DFT results

compound	space group	system	theory	remark	result
amorphous ZrO2 between TiN(001) electrodes with 5.2 more O per nm²	-	Ti atom (bonded to 6 N at 1.78 to 2.40 Å; bonded to the added N; in the electrode's outer plane) at N on O's site (2.0 Å into the amorphous ZrO2 from the electrode's outer plane) in a stack	LAK ΔSCF on r²SCAN geometries	atoms' shifts narrowly missed their lab check; one small model of the interface	ΔBE (Ti 2p, same atom, with defect minus without) -0.45 eV
TiN(001)/m-HfO2(010)/TiN(001) stack with 3.7 extra O atoms per nm²	-	Ti atom (bonded to 6 N at 1.84 to 2.40 Å; bonded to the added N; 0.3 Å outside the electrode's outer plane) at N on O's site (2.1 Å into the monoclinic HfO2(010) from the electrode's outer plane) in a stack	LAK ΔSCF on r²SCAN geometries	atoms' shifts narrowly missed their lab check; one small model of the interface	ΔBE (Ti 2p, same atom, with defect minus without) 0.09 eV
orthorhombic Hf0.5Zr0.5O2 between TiN(111) electrodes with 5.6 more O per nm²	-	Ti atom (bonded to 3 N at 2.01 to 2.09 Å, 2 O at 2.11 to 2.36 Å and 1 F at 2.56 Å; bonded to the added F; in the electrode's outer plane that the polarization points towards) at interstitial F (2.4 Å into the orthorhombic Hf0.5Zr0.5O2 from the electrode's outer plane that the polarization points towards) in a stack	r²SCAN ΔSCF	atoms' shifts narrowly missed their lab check; one small model of the interface; the oxide has a head-to-head domain wall	ΔBE (Ti 2p, same atom, with defect minus without) -0.06 eV
sandwich of non-crystalline SiO2 between TiN(001) slabs (oxygen content raised by 1.7 atoms per nm²)	-	Ti atom (bonded to 5 N at 2.11 to 2.16 Å and 1 Si at 2.78 Å; 1.9 Å from the defect's centre; in the electrode's outer plane) at an O vacancy (1.9 Å into the amorphous SiO2 from the electrode's outer plane) in a stack	r²SCAN ΔSCF	atoms' shifts narrowly missed their lab check; one small model of the interface	ΔBE (Ti 2p, same atom, with defect minus without) -0.43 eV
monoclinic Ga2O3	-	Ti_Ga-Al_Ga associate, charge +1, on the Ga site with 6 O at 1.94 to 2.07 Å, atom: Ti with 6 O at 1.88 to 2.11 Å, part of the defect	r²SCAN ΔSCF	such values missed their lab check, which had only other elements; less sure, as charge may have moved towards the hole	Ti 2p core-level binding energy shift relative to substitutional Ti on the Ga site in charge state +1 0.02 eV; final-state relaxation contribution to the Ti 2p BE shift (reference: Ti on the Ga sublattice at charge +1) 0.00 eV
HfSiO4	I41/amd	Ti_Hf-La_Hf associate, charge -1, atom: Ti with 8 O at 1.96 to 2.69 Å, part of the defect	PBEsol ΔSCF on r²SCAN geometries	such values missed their lab check, which had only other elements	Ti 2p core-level binding energy shift relative to substitutional Ti on the Hf site in charge state 0 -0.28 eV
sandwich of non-crystalline Ta2O5 between TiN(001) slabs (oxygen content raised by 5.2 atoms per nm²)	-	Ti atom (bonded to 5 N at 1.93 to 2.13 Å; 2.2 Å from the defect's centre; in the electrode's outer plane) at an O vacancy (1.9 Å into the amorphous Ta2O5 from the electrode's outer plane) in a stack	PBEsol ΔSCF on r²SCAN geometries	atoms' shifts narrowly missed their lab check; one small model of the interface; a lower structure may be missing	ΔBE (Ti 2p, same atom, with defect minus without) -0.34 eV; Ti 2p binding-energy shift excluding final-state screening, vs. the same atom with no defect 0.02 eV; final-state component of the Ti 2p CLS vs. the same atom in the defect-free cell -0.36 eV
tetragonal SrTiO3	I4/mcm	vanadium (V, which isn't a vacancy) on Ti's site, charge +1, atom: Ti with 6 O at 1.85 to 2.15 Å, 3.9 Å from the defect	PBEsol ΔSCF on r²SCAN geometries	such values missed their lab check, which had only other elements	Ti 2p BE shift vs. pristine crystal -0.03 eV
monoclinic HfO2	P21/c	Lu on Hf's site next to Ti on Hf's site, charge -1, atom: Ti with 7 O at 1.83 to 2.41 Å, part of the defect	r²SCAN ΔSCF	such values missed their lab check, which had only other elements	Ti 2p core-level binding energy shift relative to substitutional Ti on the Hf site in charge state 0 -0.30 eV; initial-state contribution to the Ti 2p core-level shift relative to substitutional Ti on the Hf site in charge state 0 -0.37 eV; final-state relaxation contribution to the Ti 2p BE shift (reference: Ti on the Hf sublattice at charge 0) 0.07 eV
wurtzite AlN	-	Ti_Al-Sc_Al associate, charge +1, atom: Ti with 4 N at 1.90 to 1.94 Å, part of the defect	PBEsol ΔSCF on r²SCAN geometries	such values missed their lab check, which had only other elements	Ti 2p core-level binding energy shift relative to substitutional Ti on the Al site in charge state +1 -0.08 eV
4H-SiC	P63mc	F on C's site next to Ti on Si's site, 4H polytype, charge -1, on the C site with 4 Si at 1.89 Å and the Si site with 4 C at 1.89 to 1.90 Å, atom: Ti with 3 C at 2.00 to 2.13 Å and 1 F at 2.04 Å, part of the defect	PBEsol ΔSCF on r²SCAN geometries	such values missed their lab check, which had only other elements; less sure, as charge may have moved towards the hole	Ti 2p core-level binding energy shift relative to substitutional Ti on the Si site in charge state 0 -0.95 eV
amorphous HfO2 between Ti3AlC(001) electrodes	-	Ti atom (bonded to 1 H at 1.96 Å, 2 C at 2.07 Å and 2 Al at 2.86 to 2.99 Å; bonded to the added H; 2.2 Å into the electrode from the electrode's other outer plane) at interstitial H (4.0 Å into the electrode from the electrode's outer plane) in a stack	r²SCAN ΔSCF	atoms' shifts narrowly missed their lab check; one small model of the interface; the stack's own moments are left out	ΔBE (Ti 2p, same atom, with defect minus without) -0.04 eV